[SevenNet-l3i5 (machine-learned potential)] Hf₅CN₄ (#166): modulus of rigidity (Hill average) = 126.5 GPa, aggregate Young's modulus Y (VRH) = 325.8 GPa, stiffness matrix element C11 = 421.0 GPa, stiffness matrix element C12 = 173.8 GPa, stiffness matrix element C13 = 180.5 GPa, stiffness matrix element C33 = 394.7 GPa
[PET-OMat-S (machine-learned potential)] Ta₂NbC₃ (#187): modulus of rigidity (Hill average) = 61.49 GPa, aggregate Young's modulus Y (VRH) = 169.5 GPa, ν (Hill average) = 0.378
[PBE+D3(BJ)] HfSe₂ (#194): modulus of rigidity (Hill average) = 18.95 GPa, aggregate Young's modulus Y (VRH) = 49.25 GPa, energy relative to the 1T phase = 176.3 meV/atom
[MACE-MPA-0 (machine-learned potential)] Ca4CSeI2 (C2/m): modulus of rigidity (Hill average) = 22.68 GPa, aggregate Young's modulus Y (VRH) = 56.05 GPa, ν (Hill average) = 0.235, polycrystalline longitudinal sound velocity = 4.174 km/s, transverse sound velocity vt of the polycrystalline aggregate = 2.455 km/s, elastic-constant Debye temperature TD = 267.2 K